Computed values

Calculations on HgIn2Te4 [#82] with DFT-LDA yield a lattice parameter a of 6.137 Å, a length of lattice vector c of 12.22 Å, a mass density of 6.785 g cm⁻³ and an average nearest-neighbor distance of 2.776 Å. As measured, HgIn2Te4 (I-4) has a = 6.186, c = 12.37 Å (defect chalcopyrite (uncertain), 298 K) and a density of 6.3 g/cm³ (defect chalcopyrite (uncertain)). Calculations on CsSnI2Br [#123] with DFT-LDA yield a lattice parameter a of 6.072 Å, a length of lattice vector c of 5.640 Å, a mass density of 4.674 g cm⁻³, an average nearest-neighbor distance of 3.171 Å, a minimum first-shell coordination distance d_min of Br of 2.820 Å and a largest Br–ligand distance in the first coordination shell of 2.820 Å.